First-principles data

formula  case  method  remark  decimal log of the ratio of uptake rates on TiN(100) and on Al₂O₃ at 150 °C
bare TiN(100) vs. a-Al₂O₃, σ(OH) = 7.2 nm⁻²  initial uptake of bis(tert-butylimido)bis(dimethylamido)molybdenum after the inhibitor butanal (100 Pa; a full layer wherever it stays), gas-phase precursor at a pressure of 10 Pa  transition-state theory on rev-vdW-DF2//r²SCAN+rVV10 (no better than guessing on published processes)  this method missed its lab check on sticking probabilities; first steps on ideal surfaces, not a film's selectivity; one patch of a glass that a learned potential made; the slab has a lower form; this approach missed its lab check on selectivity; uptake on Al2O3 is rough; uptake on TiN(100) is rough  -62.6